First-principles data

- amorphous SiO2 with a surface OH density of 4.1 nm⁻², C atom (in a molecule with no bond to the surface; bonded to 2 H and 2 C) of intact adsorbed Si(nPr)(OMe)3, adsorbed at a surface density of 0.69 × 10¹⁴ per cm²: HSE06 ΔSCF on r2SCAN+rVV10 geometries (remark: not checked against measurements; one small patch, and a learned potential made the glass; the surface is metastable, as it has a lower form) core-level C 1s binding-energy shift (relative to C bonded to 2 H and 2 C in gaseous Si(nPr)(OMe)3) -0.51 eV